Calculated properties

At the r2SCAN level, the noncentrosymmetric orthorhombic Pca2₁ polymorph of HfO2 ((101) layer strained biaxially by +1%, no domain walls, long axis as 1 and polarization direction as 3, fluorite taken as the nonpolar reference) (remark: not checked against measurements) shows a piezoelectric constant d33,f of a clamped film (along its normal) of -3.19 pm/V.